First-principles data

a VRb2F2Cl4(110) slab in C2/m, #12 (slab thickness = 22.4 Å) was studied in CHGNet 0.3.0+D3(BJ) (machine-learned potential), where its surface formation energy equals 0.15 J m⁻².
intermetallic BaSr2Ca3 in P4/mmm, #123 was studied in PET-MAD-S 1.6 (machine-learned potential) (remark: doubtful: it relaxed to a cell whose proportions differ from the given one's by over 8%), where its formation energy per atom equals 0.02 eV/atom.
Within r²SCAN, intermetallic Zn2In3 in P4/mbm, #127 is found to have a formation energy per atom of 0.08 eV/atom.
Ta incorporated on the Ga sublattice (Ta_Ga) (site 2 of 2) in α′-gallium sesquisulfide in Cc, #9 (1 out of 12) was studied in GGA-PBEsol, where its substitution energy equals 1.67 eV.
A neutral vacancy on the Se sublattice (V_Se) (next to 3 Mo) in Mo3NbS4Se4 in P-6m2, #187 (36-site supercell) was studied in GFN1-xTB (tight binding) (remark: doubtful: it relaxed to a cell whose proportions differ from the given one's by over 8%), where its near-Fermi-level density of states (DOS, window half-width ≈ 0.4 eV) equals 0.380 states/eV per atom.
intermetallic Mg4AuZn3 in R-3m, #166 was studied in LDA, where its near-Fermi-level density of states (DOS, window half-width ≈ 0.4 eV) equals 0.298 states/eV per atom.
Ir substituting for Rh (site 1 of 2) in RhSi3As2 in P1 (1 in 6) was studied in GGA-PBEsol, where its calculated largest eigenvalue gap in the neighborhood of the Fermi level equals 0.413 eV and its calculated HOMO-LUMO gap equals 0.413 eV.
a Pb4SSe2Te(110) slab in P4/mmm, #123 (slab thickness = 15.4 Å) was studied in HISS+SOC, where its electron affinity equals 4.38 eV.
Within HSE, intermetallic La6AgGa in C2/m, #12 is found to have a near-Fermi-level density of states (DOS, window half-width ≈ 0.4 eV) of 1.051 states/eV per atom.
A neutral Mn-on-Co antisite in Co2Mn3O8 in C2/m (26-atom cell, from the pure elements) was studied in GGA-PBEsol, where its defect formation energy equals -1.58 eV.
an orthorhombic lanthanum yttriate(100) slab (slab thickness = 9.1 Å) was studied in GGA-PBEsol, where its surface formation energy equals 1.04 J m⁻².
Within BLYP, caesium trifluoromethoxide (CsCOF3) in P2_1/c, #14 is found to have a calculated largest eigenvalue gap in the neighborhood of the Fermi level of 6.009 eV and a calculated HOMO-LUMO gap of 6.009 eV.